First-principles data

compound & symmetry & system & method & remark & result \\
\hline
zinc blende GaP & F$\bar{4}$3m, cubic & Zn$_{i}$, +2 charge state, 1 × 10²⁰ defects per cm³, excluding phonon scattering by free carriers & HSE06 (partly with r2SCAN force constants) + T-matrix and Boltzmann transport & the same calculation in r2SCAN missed its lab check on dopants that give free carriers; the defect's scattering is probably a little low & average inverse relaxation time for phonon-defect scattering at 0.5 THz 0.011 ns⁻¹; average inverse relaxation time for phonon-defect scattering at 1 THz 0.26 ns⁻¹; average inverse relaxation time for phonon-defect scattering at 1.5 THz 2.8 ns⁻¹; average inverse relaxation time for phonon-defect scattering at 2 THz 30 ns⁻¹; average inverse relaxation time for phonon-defect scattering at 3 THz 78 ns⁻¹ \\
gas-phase reaction SnCl3(OtBu) → SnCl3(OH) + Me2C=CH2 & - & - & transition-state theory on PBE0-D3(BJ) & not checked against measurements & base-10 logarithm of the high-pressure limiting rate constant (in s⁻¹) at 200 °C -8.4; base-10 logarithm of the high-pressure limiting rate constant (in s⁻¹) at 300 °C -4.5; base-10 logarithm of the high-pressure limiting rate constant (in s⁻¹) at 400 °C -1.7 \\
free-standing (111) slab of cubic (Fm-3m) HfO$_2$ with 5 cation layers & - & H$_2$O adsorbed on both faces, 4 per 44 Å² on each & r2SCAN+rVV10 & not checked against measurements; the film left that phase as it relaxed, and what it became depends on the search; some molecules are loosely bound and turn easily; sensitive to the arrangement of H & mean length of the bonds from μ_2-OH to cations on the lower-vacuum-level face 2.31 Å; atoms-in-molecules (AIM) charge averaged over OH species bonded to 2 cations on the face with the lower-lying vacuum level -0.70 e; mean Bader charge of H2O bound to no cations (at the face with the lower vacuum level) -0.01 e; average bond distance d$_{avg}$ on the lower-vacuum-level face for H$_2$O coordinated by 1 cation 2.27 Å; average Bader charge of H$_2$O bonded to 1 cation on the surface with the lower vacuum level 0.00 e \\
amorphous InGaZnO$_4$ & - & O atom (bonded to 1 In, 1 Ga and 2 Zn; 3.60 Å from the defect) at interstitial H (charge +1; as a hydroxyl; nearest metals In at 2.4 Å, Zn at 2.5 Å, Zn at 2.6 Å, In at 2.6 Å and Ga at 2.7 Å) & DFT (r2SCAN) & not checked against measurements; a learned potential made the glass; without the cell's charged background, about 0.2 eV higher per unit of positive charge; with the core hole its sign may differ & initial-state contribution to the O 1s binding energy shift from the average over O atoms in the defect-free film 0.51 eV; initial-state O 1s core-level binding energy shift relative to the same atom in the defect-free structure 0.15 eV \\
Pt adatom on porous free-standing graphene lacking one six-atom ring, the 6 dangling-bond edge atoms each capped by one F & - & - & rev-vdW-DF2 on r2SCAN+rVV10 geometries & not checked against measurements; a trap on the path costs more to leave & permeation barrier across the sheet, referenced to the landing site 1.94 eV \\
a-Al$_2$SiO$_5$ & - & one triplet O2 molecule, at the bottleneck of a single glass model, ring made of 3 Al, 4 Si and 7 O, centered 1.56 Å from the nearest atom of the undeformed glass, closest gas–glass pair O–O at 2.28 Å & r2SCAN on r2SCAN+rVV10 geometries & not checked against measurements; a learned potential made the glass; bonds of the glass change; the search can miss sites where the gas takes an electron or reacts; counted from a lower form of the glass & activation energy for diffusion, from the most stable site to the top of the easiest path through the glass 2.17 eV \\
amorphous In-Ga-Zn-O (In:Ga:Zn = 2:3:1) & - & O atom (bonded to 2 In and 1 Ga; 3.19 Å from the defect) at an O vacancy holding two H (charge +2; as one H on metal and a hydroxyl; the missing O was bonded to 1 In and 2 Ga; nearest metals Ga at 2.0 Å, In at 2.0 Å, Ga at 2.5 Å, Zn at 3.5 Å and Ga at 3.5 Å) & LAK on r2SCAN geometries & such values missed their lab check; a learned potential made the glass & NQCC C_Q for ¹⁷O 4.69 MHz \\
Si (001) (2×1 phase, H-capped elsewhere) & - & band of the Si-H stretch of SiH2 bonded to Cl and Ge (2 modes per cell) at the reacting site after the step SiH2Cl2(g) → SiH2Cl* + Cl* (at neighbouring atoms of two dimers in one row (bare Ge and bare Ge)), cell area 2.4 nm² & r2SCAN+rVV10 & the product may have lower forms & min. harmonic freq. in the band 2188 cm-1; harmonic frequency ω of the band's highest-frequency mode 2217 cm-1; harmonic IR band position for out-of-plane polarization 2216 cm-1; harmonic frequency ω as probed by a surface-parallel IR field 2193 cm-1 \\
CF4 adsorbed on β-Si3N4(0001) with 6.0 NH2 and 6.0 NH per nm² & - & coverage 0.67 per nm², intact & r2SCAN+rVV10 & - & deformation energy of the substrate 0.00 eV; adsorbate distortion energy 0.00 eV; adsorbate-slab interaction energy, excluding deformation energies -0.22 eV; ΔE$_c$,nl on adsorption (nonlocal dispersion term) -0.15 eV; ΔZPE of adsorption 0.01 eV; ω$_{max}$ of the adsorbate (harmonic) 1257 cm-1 \\
Ru & P63/mmc & cleavage through a sheet of Ti on Ru sites in the (0001) plane, 3.95 Ti per nm² or 1 per 4 primitive cells of the plane, neutral cell, cut between atomic planes 2.13 Å apart & PBEsol on rescaled r2SCAN geometries & not checked against measurements & change in unrelaxed cleavage energy per Ti atom with respect to the pristine crystal -0.26 eV; maximum traction under rigid separation (estimated at the r2SCAN peak-traction opening) 40.0 GPa; relative change in peak traction compared with the pure crystal, estimated at the r2SCAN peak opening -5.1 % \\
gaseous W(SiH3)2Cp2 & - & - & ωB97X-D3(BJ) & - & μ$_{tot}$ 5.70 D \\
8-formula-unit SrHfO$_3$ perovskite supercell with 1 Ta substituted for Hf and 1 N for O & - & lowest-energy config. found, stress = 0, SG P1, pseudocubic a ≤ b ≤ c & DFT-PBEsol & not checked against measurements; the cell is polar, so this may be a frozen ferroelectric's response; includes local shifts around the defects & ionic dipole moment per unit volume from formal charges 2.8 μC/cm² \\
gaseous GeCl2I & - & name: dichloroiodogermyl radical & r2SCAN-D4//ωB97X-D3(BJ) & not checked against measurements & vertical ionization potential 9.05 eV; ionization energy (adiabatic) 8.23 eV; adiabatic EA 3.69 eV \\
titanium-doped tetragonal-phase ZrO$_2$ (P42/nmc), doping level 37.5% of cation sites & - & cell and ions relaxed to zero stress, single Zr$_{20}$Ti$_{12}$O$_{64}$ SQS cell & r2SCAN+rVV10 & the tetragonal cell is distorted, and is tetragonal only on average & Ti effective coordination number 5.1; average first-shell bond length of Ti 1.935 Å; Zr effective coordination number 6.4; average first-shell bond length of Zr 2.129 Å; O effective coordination number 2.8; average first-shell bond length of O 2.041 Å \\
Mg segregated at the Σ3 (112)[1$\bar{1}$0] symmetric tilt grain boundary in fcc Cu & - & Cu-site substitution in the boundary plane, coverage one solute per 0.63 nm² & DFT (r2SCAN) & this method missed its lab check & E$_{seg}$ vs. substitutional solute in bulk Cu (E$_{seg}$ < 0: segregation favored) -0.11 eV \\
Al-doped rutile TiO$_2$ with 2 Al replacing Ti and 1 O vacancy per 8 formula units & - & lowest-energy configuration found, (110) film strained 50% of the way to the RuO$_2$ lattice, space group Cm, ideal rutile axes with a ≤ b & DFT-PBEsol & not checked against measurements; undoped rutile TiO2 comes out much too soft; includes local shifts around the defects & average Ti polar off-centering along a 0.043 Å; mean Ti polar displacement along the b axis 0.043 Å; avg. Ti polar shift ∥ c 0.066 Å \\